triclinic V2EuO2F8 (P-1), 151Eu Mössbauer spectrum by r2SCAN+rVV10 → isomer shift against EuF3 (Eu) -6.7 mm/s
monoclinic Hg7P6Br4 (P2_1/c) by r²SCAN → elastic constant (C46) 0.8 GPa